At the DFT-HSE06 level, V5Cu in P4/mmm, no. 123 shows a heat of formation of 0.08 eV/atom.